| Compound | Symmetry | System | Theory | Remark | Result |
|---|---|---|---|---|---|
| InAlP$_2$ | P$\bar{4}$m2, #115 | substitutional Be on the In site | a hydrogen-like model (on r²SCAN's band mass) | a hydrogen-like estimate | E$_A$ − E$_V$ 0.06 eV; energy separation between the deepest defect level and the nearest band edge 0.06 eV |
| Ta2Cr2C3 | C2/m | - | r2SCAN meta-GGA | - | density 10.76 g/cm3; formation energy ΔE$_{cp}$ relative to the most competing phases -1 meV/atom; cohesive energy per atom 6.93 eV per atom; total density of states (TDOS) at E$_F$ 0.35 per eV per atom |
| Ni$_2$Al | P$\bar{3}$m1, #164 | - | r2SCAN meta-GGA | - | net spin moment 0.00 μ_B/atom |
| YCuIn | P$\bar{6}$2m, #189 | - | r2SCAN meta-GGA | - | density 7.07 g/cm3; formation energy ΔE$_{cp}$ relative to the most competing phases -37 meV/atom; cohesive energy per atom 3.97 eV per atom; total density of states (TDOS) at E$_F$ 0.37 per eV per atom |
| MnHAsO$_4$·H$_2$O | P2$_1$, #4 | (001)-oriented surface | HSE06, as a correction to r²SCAN+U+rVV10 | about 0.4 eV less on a face of like energy; a learned potential puts a cut that couldn't be used 0.49 J/m² lower | E$_{vac}$ − E$_{VBM}$ (HSE06) 7.45 eV; EA (HSE06, most stable surface) 3.70 eV |
| Mg$_4$Sn$_4$O$_{11}$ | P1, #1 | - | r2SCAN meta-GGA | - | mean atomic volume 11.4 Å3/atom |
| Ti$_3$Mo$_3$B$_4$ | Amm2, #38 | (131)-oriented surface | r2SCAN meta-GGA | - | surface energy γ 3.18 J/m2 |
| Mg$_6$Rh | Cmcm, #63 | - | r2SCAN meta-GGA | - | heat of formation -0.20 eV per atom |